Calculated properties

| formula | space group | case | method | remark | substitution energy [eV] |
|---|---|---|---|---|---|
| Ge4Si | Cm | Sn substituting for Si (site 2 of 2), 1 in 6 | r2SCAN meta-GGA | - | 0.26 |
| TiMo2AlC2 | P63/mmc | Re substituting for Mo, 1 in 16 | r²SCAN+SOC | doubtful: it includes the strain energy of another functional's geometry | 0.51 |
| Ir2Lu2O7 | Fd-3m | N_O center (next to 4 Lu), substitution level 1/28 | GAM | - | 5.12 |
| GeBi2Te4 | R-3m | Hg substituting for Bi, 1 in 8 | HSE06 hybrid DFT | doubtful: it includes the strain energy of another functional's geometry | 0.90 |
| Ca2NSrZn | Pmmm | K_Sr center, substitution level 1/6 | MACE-MPA-0 (machine-learned potential) | - | 1.23 |
| SnPt4S10 | P-1 | Fe substituting for Pt (site 2 of 2), 1 in 8 | r2SCAN meta-GGA | doubtful: it includes the strain energy of another functional's geometry | 0.71 |
| AgMg2Y | Cmcm | Ti_Y center, substitution level 1/8 | r2SCAN meta-GGA | - | 1.66 |
| Al5As6In | C2 | Cd_In center, substitution level 1/4 | PBEsol+D3 | doubtful: it includes the strain energy of another functional's geometry | 0.93 |
| Y2PtZn5 | P21/m | Ga substituting for Zn (9-fold site), 1 in 20 | DFT (PBEsol) | - | -0.45 |
| NaN3 | R-3m | C substituting for N (4-fold site), 1 in 39 | r²SCAN+D3(BJ)-ATM | - | 2.88 |
| InSTi2 | R-3m | Zr_Ti center, substitution level 1/14 | HSE06 hybrid DFT | - | -0.33 |
| B6NbV4 | Cmmm | Ta_V center (site 2 of 2), substitution level 1/16 | optB88-vdW | doubtful: it includes the strain energy of another functional's geometry | 0.14 |
| LaRh2NiB | P2/m | Fe substituting for Ni, 1 in 6 | HSE06 hybrid DFT | doubtful: it includes the strain energy of another functional's geometry | 0.90 |
| D022 Al3Ta | - | As_Al center (site 2 of 2), substitution level 1/27 | r²SCAN+SOC | - | 1.43 |
| ordered Sr0.75Ca0.25F2 | I4/mmm | Bi_Ca center, substitution level 1/4 | SevenNet-0 (machine-learned potential) | - | 5.91 |
| Cs3HO8Se2 phase III | - | Rb_Cs center (9-fold site), substitution level 1/6 | PET-OMAD-S+D3(BJ) (machine-learned potential) | - | 0.18 |
| cubic CNb | - | Cr_Nb center, substitution level 1/16 | SevenNet-l3i5 (machine-learned potential) | - | 2.03 |
| Ba3O4Pt | I4/mmm | Li_Pt center, substitution level 1/4 | DFT-LDA | doubtful: it includes the strain energy of another functional's geometry | 0.00 |
| HfN | P63/mmc | O substituting for N, 1 in 24 | MACE-MPA-0 (machine-learned potential) | - | -1.52 |
| γ2-Al8Mn5 | - | Ru_Al center (next to 8 Al and 3 Mn), substitution level 1/16 | GAM | doubtful: it includes the strain energy of another functional's geometry | -1.35 |
| BaO8Rh4 | R-3m | P_O center (site 1 of 2), substitution level 1/16 | MS-PBEl | doubtful: it includes the strain energy of another functional's geometry | 1.95 |
| Cd5MgTe6 | P-4m2 | As_Te center (site 1 of 3), substitution level 1/12 | DFT (PBEsol) | - | 1.52 |
| Ag2In | P-62m | Cd_In center (site 1 of 2), substitution level 1/9 | r²SCAN+SOC | doubtful: it includes the strain energy of another functional's geometry | -0.25 |
| Ta4WC2N3 | P3m1 | V substituting for Ta (site 2 of 4), 1 in 16 | r2SCAN meta-GGA | - | 0.30 |